## Hg4ZnS4Te (Imm2, No. 44)
Stillinger-Weber (force field) results
remark: without LO-TO splitting
highest optical phonon frequency at Γ: 424 cm-1

## HfNbRh6 (P4/mmm)
r²SCAN results
atomic volume: 15 Å³/atom

## RbScO2 (I-42d, No. 122)
MACE-MPA-0 (machine-learned potential) results
E_form: -2.8 eV atom⁻¹

## CaNi3B (P4mm, No. 99), with the lattice vectors of CaPt3B
HSE results
remark: doubtful: a control may not isolate what it is meant to, or may not be quite as described
wavenumber of the lowest-lying optical phonon at the Brillouin zone centre (negative if imaginary): 114.7 cm-1